DFT results

We ran PBEsol on intermetallic Hf<sub>6</sub>W<sub>3</sub>Pd<sub>2</sub>Au (space group Cmmm) and found that its near-Fermi-level density of states (DOS, window half-width ≈ 0.4 eV) is 0.716 states/eV per atom, its VRH shear modulus G is 63.96 GPa, its isotropic Young's modulus in the Voigt–Reuss–Hill (VRH) scheme is 170.8 GPa, its highest zone-center phonon frequency of the computed cell is 170.1 cm^-1, its ΔE<sub>mix</sub> vs. P4/mmm Hf<sub>2</sub>WPd and P4/mmm Hf<sub>2</sub>WAu is 3.773 meV atom⁻¹ and its VRH Poisson's ratio is 0.336.
We ran PBEsol on MoCo (space group P4/mmm) and found that its near-Fermi-level density of states (DOS, window half-width ≈ 0.4 eV) is 0.804 states/eV per atom.
We ran r²SCAN on intermetallic Ba<sub>2</sub>Au (space group C2/m) and found that its near-Fermi-level density of states (DOS, window half-width ≈ 0.4 eV) is 0.897 states/eV per atom and its highest zone-center phonon frequency of the computed cell is 98.47 cm^-1.
When Al2In3NAs4 (space group Cm) is calculated with PBEsol, the near-Fermi-level density of states (DOS, window half-width ≈ 0.4 eV) is 0.045 states/eV per atom, the VRH shear modulus G is 33.87 GPa, the isotropic Young's modulus in the Voigt–Reuss–Hill (VRH) scheme is 87.63 GPa, the highest zone-center phonon frequency of the computed cell is 654.6 cm^-1, the ΔE<sub>mix</sub> vs. Imm2 In<sub>5</sub>NAs<sub>4</sub> and Imm2 Al<sub>5</sub>NAs<sub>4</sub> is -5.220 meV atom⁻¹ and the VRH Poisson's ratio is 0.294.
We ran HSE06 on Co<sub>2</sub>LaSiGe (space group I4mm) and found that its near-Fermi-level density of states (DOS, window half-width ≈ 0.4 eV) is 0.292 states/eV per atom, its highest zone-center phonon frequency of the computed cell is 382.3 cm^-1 and its ΔE<sub>mix</sub> vs. I4/mmm LaCo<sub>2</sub>Ge<sub>2</sub> and I4/mmm LaCo<sub>2</sub>Si<sub>2</sub> is -1.410 meV atom⁻¹.
When Nb2V4N3 (space group C2) is calculated with r2SCAN+rVV10, the near-Fermi-level density of states (DOS, window half-width ≈ 0.4 eV) is 0.561 states/eV per atom.
We ran LDA on intermetallic Mn<sub>2</sub>FePt<sub>9</sub> (space group P-3m1) and found that its near-Fermi-level density of states (DOS, window half-width ≈ 0.4 eV) is 0.914 states/eV per atom, its spin polarization near the Fermi level is 0.89 % and its largest local spin magnetic moment μ<sub>spin</sub> is 3.548 Bohr magnetons.
When tantalum niobium nitride (Ta<sub>2</sub>NbN<sub>3</sub>) (space group P-62c) is calculated with r2SCAN+SOC, the near-Fermi-level density of states (DOS, window half-width ≈ 0.4 eV) is 0.117 states/eV per atom.
We ran HSE06 on intermetallic PtAu<sub>2</sub>Hg (space group Cmm2) and found that its near-Fermi-level density of states (DOS, window half-width ≈ 0.4 eV) is 0.256 states/eV per atom.
We ran BEEF-vdW on CrW3Cu4Al4 (space group I4mm) and found that its near-Fermi-level density of states (DOS, window half-width ≈ 0.4 eV) is 0.451 states/eV per atom and its ΔE<sub>mix</sub> vs. P4/nmm CrCuAl and P4/nmm WCuAl is 10.76 meV atom⁻¹.
When intermetallic Nb<sub>10</sub>MnRe (space group I4/mmm) is calculated with WC, the near-Fermi-level density of states (DOS, window half-width ≈ 0.4 eV) is 0.980 states/eV per atom.
When HfTa2W3C6 (space group P4/mmm) (on the lattice of HfTa2Nb3C6) is calculated with PBEsol, the near-Fermi-level density of states (DOS, window half-width ≈ 0.4 eV) is 0.405 states/eV per atom.
We ran PBEsol on intermetallic AgCuGa<sub>4</sub> (space group P4/mmm) and found that its near-Fermi-level density of states (DOS, window half-width ≈ 0.4 eV) is 0.293 states/eV per atom.
We ran r²SCAN on yttrium lutetium zirconium phosphide (Y<sub>3</sub>LuZr<sub>2</sub>P<sub>6</sub>) (space group Amm2) and found that its near-Fermi-level density of states (DOS, window half-width ≈ 0.4 eV) is 0.262 states/eV per atom, its highest zone-center phonon frequency of the computed cell is 335.7 cm^-1 and its ΔE<sub>mix</sub> vs. I4/mmm Y<sub>2</sub>ZrP<sub>3</sub> and I4/mmm Lu<sub>2</sub>ZrP<sub>3</sub> is 3.546 meV atom⁻¹.
We ran WC on MgCdRh2Ge (space group Cm) and found that its near-Fermi-level density of states (DOS, window half-width ≈ 0.4 eV) is 0.428 states/eV per atom.
We ran PBEsol on Co<sub>10</sub>SiGe (space group Imm2) (remark: doubtful: it relaxed to a cell whose proportions differ from the given one's by over 8%) and found that its near-Fermi-level density of states (DOS, window half-width ≈ 0.4 eV) is 1.207 states/eV per atom, its spin polarization near the Fermi level is -48.64 %, its VRH shear modulus G is 92.24 GPa, its isotropic Young's modulus in the Voigt–Reuss–Hill (VRH) scheme is 243.7 GPa, its highest zone-center phonon frequency of the computed cell is 344.7 cm^-1 and its largest local spin magnetic moment μ<sub>spin</sub> is 1.349 Bohr magnetons.
When Ti<sub>3</sub>ZrS<sub>7</sub>Se (space group P3m1) is calculated with r2SCAN+rVV10, the near-Fermi-level density of states (DOS, window half-width ≈ 0.4 eV) is 0.220 states/eV per atom.
When Mg3Hf2ZrPd6 (space group Immm) is calculated with PBEsol, the near-Fermi-level density of states (DOS, window half-width ≈ 0.4 eV) is 0.606 states/eV per atom.
We ran rSCAN on intermetallic HfTi<sub>2</sub>Ir<sub>9</sub> (space group P-3m1) and found that its near-Fermi-level density of states (DOS, window half-width ≈ 0.4 eV) is 0.681 states/eV per atom.
We ran OFR2 on yttrium scandium oxide (Y<sub>3</sub>ScO) (space group Pm-3m) and found that its near-Fermi-level density of states (DOS, window half-width ≈ 0.4 eV) is 1.182 states/eV per atom.
We ran HSE06 on intermetallic MoWV<sub>8</sub> (space group P-1) and found that its near-Fermi-level density of states (DOS, window half-width ≈ 0.4 eV) is 0.974 states/eV per atom and its ΔE<sub>mix</sub> vs. I4/m MoV<sub>4</sub> and I4/m WV<sub>4</sub> is 0.438 meV atom⁻¹.
When Ge<sub>4</sub>Sn (space group C2/m) is calculated with r²SCAN, the near-Fermi-level density of states (DOS, window half-width ≈ 0.4 eV) is 0.034 states/eV per atom.
We ran vdW-DF on ZrTiN (space group Cmmm) and found that its near-Fermi-level density of states (DOS, window half-width ≈ 0.4 eV) is 0.599 states/eV per atom and its ΔE<sub>mix</sub> vs. Pnnm Zr<sub>2</sub>N and Pnnm Ti<sub>2</sub>N is 23.32 meV atom⁻¹.
We ran BEEF-vdW on zirconium aluminum carbide (Zr<sub>2</sub>AlC) (space group C2/m) and found that its near-Fermi-level density of states (DOS, window half-width ≈ 0.4 eV) is 0.414 states/eV per atom.